Simulation summary

| Crystal | Symmetry | Method | Magnetic moment [μB/atom] |
|---|---|---|---|
| tetragonal ordered NaGa0.5Al0.5Te2 | I-42m, no. 121 | HSEsol | 0.00 |
| tetragonal BrCl4Rb | I4/mcm, no. 140 | r²SCAN+rVV10 | 0.00 |